TM gives ordered ZrW0.5Mo1.5 in R-3m, #166 a formation energy of -0.1 eV atom⁻¹. PBEsol+D3(BJ) gives cubic elpasolite Cs2KInCl6 (remark: doubtful: it includes the strain energy of another functional's geometry) a formation energy of -2.0 eV atom⁻¹. PET-OMat-S (machine-learned potential) predicts that TaMnPt2 in I4/mmm, #139 has a formation energy of -0.6 eV atom⁻¹. GGA-PBEsol predicts that AgSn5 in Cmmm, #65 (remark: doubtful: it relaxed to a cell whose proportions differ from the given one's by over 8%) has a formation energy of 0.0 eV atom⁻¹. GGA-PBEsol gives ordered In0.5Ga0.5As0.5P0.5 in P1, #1 a formation energy of -0.2 eV atom⁻¹. GGA-PBEsol gives Au3TaS4 in P-43m, #215 a formation energy of -0.4 eV atom⁻¹. r²SCAN gives Cs2MgSnTe4 in I-42m, #121 a formation energy of -0.9 eV atom⁻¹. GGA-PBEsol gives Rb2TiBr4I2 in C2/m, #12 a formation energy of -1.5 eV atom⁻¹.